Formula; Symmetry; Case; Theory; Remark; Result
beta-silicon nitride; -; point defect Ge_{N}, on the N site with 3 Si neighbours at a mean 1.73 Å, net spin 1 μB at charge +2 and 0 μB at charge +1; HISS; "one charge is never the lowest (negative U); this method missed its lab check"; "ε(2+/1+) − E_v 0.62 eV; E_c − ε(2+/1+) 6.00 eV"
melt-quenched amorphous InGaZnO4 (quench rate 270 K/ps); -; "O atom (bonded to 2 Ga and 1 Zn; to 3 Ga and 1 Zn without the defect; 2.50 Å from the defect) at an O vacancy (charge 0; the missing O was bonded to 1 In, 1 Ga and 2 Zn; nearest metals In at 1.6 Å, Zn at 1.8 Å, Ga at 2.3 Å, Zn at 2.8 Å and Ga at 3.4 Å)"; DFT (r2SCAN); "such values missed their lab check; a learned potential made the glass"; "¹⁷O NMR quadrupolar coupling parameter C_Q 3.42 MHz; asymmetry parameter of the nuclear quadrupole interaction 0.66"
dissociation of cyclic CH(SiH)CHCHCHCH* into (Cp)* + SiH* on Co/Si-terminated CoSi(100); -; -; harmonic transition-state theory on r2SCAN+rVV10//rev-vdW-DF2; "the same calculation in rev-vdW-DF2 missed its lab check on barriers; the slab's lower magnetic state isn't used"; "log10(k_f/s⁻¹) at 200 °C 4.9; log10(k_f/s⁻¹) at 300 °C 6.5; log10(k_f/s⁻¹) at 400 °C 7.7; base-10 logarithm of the per-site reverse rate constant in s⁻¹ at 300 °C and unit coverages 8.8"
SiH2(CH3)2 adsorbed on Cu(111); -; -; rev-vdW-DF2; -; "change in zero-point energy upon adsorption -0.04 eV; Bader charge on the adsorbate (net) 0.03 e; adsorbate-induced work function change, one adsorbate per 0.9 nm² -0.83 eV; harmonic ν_max of the adsorbate 3012 1/cm"
adsorbate-free Y2O3(111) (bixbyite); -; reaction Y* + Htfac(g) → Y(tfac)* + H* (on O) (tfac = trifluoroacetylacetonate) at a top Y atom (originally bonded to 5 O), 1.94 nm² cell; rev-vdW-DF2//r2SCAN+rVV10; "not checked against measurements; a state may be metastable"; reaction energy for uptake of the ligand -2.95 eV
low-cristobalite SiO2(101) with 4.9 single silanol groups per square nanometre; -; "reaction Hf-O-H* + HfCl4 → Hf-O-HfCl3* + HCl (next cycle's ligand exchange; following O-H* + HfCl4 → O-HfCl3* + HCl and then O-HfCl3* + H2O → O-HfCl2(OH)* + HCl and then O-HfCl2(OH)* + H2O → O-HfCl(OH)2* + HCl and then O-HfCl(OH)2* + H2O → O-Hf(OH)3* + HCl; the grafted Hf is bonded to one O and one OH of the surface), 1.63 nm² cell"; transition-state theory on r2SCAN+rVV10; "this method missed its lab check on barriers; a lower path may exist"; "log10[k(100 °C)/s⁻¹], starting from the adsorbed state -2.6; log10[k(200 °C)/s⁻¹], starting from the adsorbed state 0.8; log10[k(300 °C)/s⁻¹], starting from the adsorbed state 3.0; log10[k(400 °C)/s⁻¹], starting from the adsorbed state 4.5"
GaMe3 adsorbed on amorphous Al2O3 with 7.2 OH per nm²; -; coverage 0.90 per nm², intact; ωB97M-V//r2SCAN+rVV10; "not checked against measurements; one small patch, and a learned potential made the glass; the surface is metastable, as it has a lower form; a bond of the surface opens"; adsorption energy E_ads (negative = exothermic) -1.34 eV
the gas-phase ion-pair formation e⁻ + Zr(MeCp)2Me(OMe) → Zr(MeCp)Me(OMe)⁺ + MeCp⁻ + e⁻; -; -; PBE0-D3(BJ)//ωB97X-D3(BJ); not checked against measurements; thermochemical threshold at 0 K 7.95 eV
ruthenium monosilicide; #221; free-standing (111) nanofilm (thickness 0.76 nm), 9 atomic layers, both faces Si-terminated, 300 K, current along [1-21]; PBEsol on rescaled r2SCAN geometries; not checked against measurements; "ballistic conductance per unit width at E − E_F = -0.2 eV 7.44 G₀/nm; ballistic conductance per unit width at E − E_F = -0.1 eV 7.32 G₀/nm; ballistic conductance per unit width at E − E_F = +0.1 eV 6.19 G₀/nm; ballistic conductance per unit width at E − E_F = +0.2 eV 4.04 G₀/nm"
elementary step IrCl* → Ir* + Cl* on the (110) surface of IrAl with mixed Al/Ir termination; -; -; harmonic transition-state theory on RPBE//rev-vdW-DF2; -; "log10(k_f/s⁻¹) at 200 °C 3.7; log10(k_f/s⁻¹) at 300 °C 5.2; log10(k_f/s⁻¹) at 400 °C 6.3; base-10 logarithm of the per-site reverse rate constant in s⁻¹ at 300 °C and unit coverages 11.7"
tungsten; #229; hydrogen atoms inserted at random interstitial positions, 3.0 per 100 lattice sites, atoms at rest, averaged over directions; PBEsol + Kubo-Greenwood; "not checked against measurements; the extrapolation to zero broadening is over 20% unsure"; "residual (zero-temperature) resistivity 2.0 μΩ·cm; residual resistivity per unit defect concentration 0.67 μΩ cm per % of sites"
Al6Re; #63; point defect Re_{i}; RPBE + dilute-defect thermodynamics; "not checked against measurements; a host atom left its site as it relaxed; may depend on the cell's size"; effective E_f of the defect in stoichiometric material at low T 2.67 eV